Calculations on CdAlCl4 (P-1) with r²SCAN+rVV10 yield a bulk over shear modulus of 1.84, a longitudinal sound speed of 2.57 km/s, a transverse sound speed of 1.44 km/s, a mean sound speed of 1.60 km/s, a Debye temperature of 160 K and a minimum lattice thermal conductivity of 0.34 W/(m K).
With r2SCAN, we obtain for Cs2Pb3 (C2/c) an energy above hull of 40 meV/atom, a cohesive energy of 2.29 eV/atom, a density of 6.38 g/cm³ and a formation energy with spin-orbit coupling of -0.368 eV/atom.